Computed values

At the transition-state theory on r²SCAN+rVV10 level, the reaction [C3H7O]* + MoO2Cl2 → Cl* + [C3H7O]MoO2Cl at a full inhibitor layer of isopropanol (bound by iPrOH + OH* → C3H7O* + H2O; 3.6 per nm²) on a-Al₂O₃ with an OH site density of 7.2 sites/nm² (supercell area 1.11 nm², p_gas = 10 Pa) (remark: not checked against measurements; from a constrained structure, not a true saddle; one patch of a glass that a learned potential made; the constraint may raise the top; the slab has a lower form; the true top may be higher; with estimated vibrations) shows a log10 of the forward prefactor in s⁻¹ at 400 °C, with the adsorbed state as the initial state of 13.2 and a log k (base 10, k in s⁻¹) for the surface reaction from the adsorbed state at 400 °C of 9.0.

According to transition-state theory on r²SCAN+rVV10, the reaction WOCl4 → WOCl3* + Cl* at a full inhibitor layer of butanethiol (bound by BuSH → C4H9* + S* + ½ H2; 2.7 per nm²), less one molecule per cell, on bare W(110) (1.48 nm² cell, gas at 10 Pa) (remark: not checked against measurements; an unconfirmed saddle; with estimated vibrations) has a log10 of the forward prefactor in s⁻¹ at 400 °C, with the adsorbed state as the initial state of 13.2 and a log k (base 10, k in s⁻¹) for the surface reaction from the adsorbed state at 400 °C of 12.3.

At the transition-state theory on r²SCAN+rVV10 level, the reaction Mo(CO)6 → MoC6O6(NH2)* (in which the surface's Si-N bond parts, with what it took from the surface in brackets) at a full inhibitor layer of CF3COOH (bound by CF3COOH + NH2* → C2O2F3* + NH3; 3.4 per nm²) on amorphous Si₃N₄ with surface densities of 4.3 NH₂ and 4.3 NH per nm² (supercell area 1.16 nm², p_gas = 10 Pa) (remark: not checked against measurements; its edge-sharing tetrahedra may be unusually reactive; one patch of a glass that a learned potential made; the slab has a lower form; with estimated vibrations) shows a log10 of the forward prefactor in s⁻¹ at 250 °C, with the adsorbed state as the initial state of 12.2 and a log k (base 10, k in s⁻¹) for the surface reaction from the adsorbed state at 250 °C of -9.3.

According to transition-state theory on r²SCAN+rVV10, the reaction Ru(EtCp)2 → Ru(EtCp)* + EtCp* (Ru(EtCp)2 = bis(ethylcyclopentadienyl)ruthenium) on Ru(0001) surface with a full monolayer of hydrogen adsorbed at fcc sites (supercell area 1.01 nm², p_gas = 10 Pa) (remark: this method missed its lab check on sticking probabilities; another reaction may be faster; crowded by its periodic images; the saddle may be that of another motion; with estimated vibrations) has a log10 of the forward prefactor in s⁻¹ at 250 °C, with the adsorbed state as the initial state of 12.1 and a log k (base 10, k in s⁻¹) for the surface reaction from the adsorbed state at 250 °C of -7.1.

According to transition-state theory on r²SCAN+rVV10, the reaction HfCl4 → HfCl3* + Cl* at a full inhibitor layer of ethanethiol (bound by EtSH + OH* → C2H5S* + H2O; 3.3 per nm²) on amorphous HfO2 with 6.7 OH per nm² (1.19 nm² cell, gas at 10 Pa) (remark: not checked against measurements; from a constrained structure, not a true saddle; one patch of a glass that a learned potential made; the top may be a constrained point on the way into the layer; with estimated vibrations) has a log10 of the forward prefactor in s⁻¹ at 250 °C, with the adsorbed state as the initial state of 13.1 and a log k (base 10, k in s⁻¹) for the surface reaction from the adsorbed state at 250 °C of 2.1.

At the transition-state theory on r²SCAN+rVV10 level, the reaction [C4H12NSi]* + Ru(PhEt)(Et-chd) → [C4H12NSi]Ru(PhEt)* + Et-chd (Ru(PhEt)(Et-chd) = (1-ethyl-1,4-cyclohexadiene)(ethylbenzene)ruthenium) at a full inhibitor layer of bis(dimethylamino)dimethylsilane (bound by SiMe2(NMe2)2 + H* → SiC4H12N* + C2H7N; 2.1 per nm²) on a-SiO₂ with an OH site density of 4.1 sites/nm² (supercell area 1.45 nm², p_gas = 10 Pa) (remark: not checked against measurements; a spectator ligand has slipped on or left its metal; from a constrained structure, not a true saddle; one patch of a glass that a learned potential made; the slab has a lower form; the true top may be higher; with estimated vibrations) shows a log10 of the forward prefactor in s⁻¹ at 250 °C, with the adsorbed state as the initial state of 13.0 and a log k (base 10, k in s⁻¹) for the surface reaction from the adsorbed state at 250 °C of -21.1.

According to transition-state theory on r²SCAN+rVV10, the reaction O-H* + Ru(tmm)(CO)3 → O-Ru(CO)3(tmm·H)* (Ru(tmm)(CO)3 = tricarbonyl(trimethylenemethane)ruthenium) at a full inhibitor layer of (dimethylamino)trimethylsilane (bound by SiMe3(NMe2) + H* → SiC3H9* + C2H7N; 2.5 per nm²), less one molecule per cell, on amorphous Si2N2O with 1.7 NH2, 3.4 OH and 3.4 NH per nm² (1.18 nm² cell, gas at 10 Pa) (remark: not checked against measurements; its edge-sharing tetrahedra may be unusually reactive; one patch of a glass that a learned potential made; the slab has a lower form; with estimated vibrations) has a log10 of the forward prefactor in s⁻¹ at 250 °C, with the adsorbed state as the initial state of 12.9 and a log k (base 10, k in s⁻¹) for the surface reaction from the adsorbed state at 250 °C of -8.1.

According to transition-state theory on r²SCAN+rVV10, the reaction HfI4 → HfI3* + I* on a-Ta₂O₅ with an OH site density of 4.7 sites/nm² (supercell area 1.27 nm², p_gas = 10 Pa) (remark: this method missed its lab check on sticking probabilities; a lower path may exist; includes a surface proton's move; one patch of a glass that a learned potential made; the saddle covers only part of the step; the slab has a lower form; with estimated vibrations) has a log10 of the forward prefactor in s⁻¹ at 250 °C, with the adsorbed state as the initial state of 11.7 and a log k (base 10, k in s⁻¹) for the surface reaction from the adsorbed state at 250 °C of 3.7.

At the transition-state theory on r²SCAN+rVV10 level, the reaction Ru(EtCp)2 → Ru(EtCp)* + EtCp* (Ru(EtCp)2 = bis(ethylcyclopentadienyl)ruthenium) at a full inhibitor layer of trichloro(propyl)silane (bound by Si(nPr)Cl3 → SiC3H7Cl2* + Cl*; 2.0 per nm²), less one molecule per cell, on Cu (111), bare (supercell area 1.48 nm², p_gas = 10 Pa) (remark: not checked against measurements; an unconfirmed saddle; the inhibitors move aside, over an unknown barrier; with estimated vibrations) shows a log10 of the forward prefactor in s⁻¹ at 250 °C, with the adsorbed state as the initial state of 13.9 and a log k (base 10, k in s⁻¹) for the surface reaction from the adsorbed state at 250 °C of 3.6.

According to transition-state theory on r²SCAN+rVV10, the reaction O-[C4H12NSi]* + MoCl5 → O-MoCl4* + [C4H12NSi]Cl at a full inhibitor layer of bis(dimethylamino)dimethylsilane (bound by SiMe2(NMe2)2 + H* → SiC4H12N* + C2H7N; 1.4 per nm²), less one molecule per cell, on Cu₂O(100) with 5.6 bridging OH per 100 Å² (model for the native oxide on copper) (supercell area 1.43 nm², p_gas = 10 Pa) (remark: not checked against measurements; with estimated vibrations) has a log10 of the forward prefactor in s⁻¹ at 400 °C, with the adsorbed state as the initial state of 13.5 and a log k (base 10, k in s⁻¹) for the surface reaction from the adsorbed state at 400 °C of -6.6.

At the transition-state theory on r²SCAN+rVV10 level, the reaction [C6H6N]* + Mo(PhEt)2 → [C6H6N]Mo(PhEt)* + PhEt (Mo(PhEt)2 = bis(ethylbenzene)molybdenum) at a full inhibitor layer of aniline (bound by aniline → C6H6N* + ½ H2; 4.5 per nm²) on TiN (100), bare (supercell area 1.78 nm², p_gas = 10 Pa) (remark: not checked against measurements; from a constrained structure, not a true saddle; with estimated vibrations) shows a log10 of the forward prefactor in s⁻¹ at 250 °C, with the adsorbed state as the initial state of 12.8 and a log k (base 10, k in s⁻¹) for the surface reaction from the adsorbed state at 250 °C of -46.3.

At the transition-state theory on r²SCAN+rVV10 level, the reaction Hf(NMe2)4 → Hf(NMe2)3* + NMe2* (Hf(NMe2)4 = tetrakis(dimethylamido)hafnium) at a full inhibitor layer of butanethiol (bound by BuSH → C4H9S* + ½ H2; 5.4 per nm²) on Pt (111), bare (supercell area 1.67 nm², p_gas = 10 Pa) (remark: not checked against measurements; a surface atom is drawn up, over an unknown barrier; from a constrained structure, not a true saddle; with estimated vibrations) shows a log10 of the forward prefactor in s⁻¹ at 250 °C, with the adsorbed state as the initial state of 7.9 and a log k (base 10, k in s⁻¹) for the surface reaction from the adsorbed state at 250 °C of -26.6.